Simulation summary

| crystal | space group | theory | remark | result |
|---|---|---|---|---|
| Zn4BeS5 | I-4m2 | HSE06 | - | calculated band gap E$_g$ 3.81 eV |
| iron silicide Fe$_{11}$Si$_5$ | I4/mmm, #139 | r²SCAN | the magnetic order is undecided | magnetic moment per atom 0.99 μB per atom |